DFT results

r2SCAN predicts that Sc2AlN3 (C2/m) has an average nearest-neighbor distance at the 6-coordinate Al site of 2.129 Å.